Computed values

| Compound | Space group | System | Functional | Remark | Magnetic ions' share of the states at the poorer edge of that gap [%] |
|---|---|---|---|---|---|
| Pr2CoTiO6 | P21/c, #14 | - | PBEsol+DMFT at 600 K | 4f levels left out | 1 |
| infinite-layer SrFeO2 | - | double counting: following, kelvin: 600 | PBEsol+DMFT at 600 K | - | 74 |